DFT results

Within HSE06, a (101)-oriented surface of In4ZnPd in P4/mmm, no. 123 (film thickness 7.4 Å) is found to have a calculated energy band gap of 0.00 eV.

Within SevenNet-l3i5+D3(BJ) (machine-learned potential), neutral Hg_Zn (site 3 of 4) in Zn4HgCd3S8 in Pm, no. 6 (supercell size: 32 atoms, reference: pure elements) is found to have a formation energy E_f of 1.21 eV.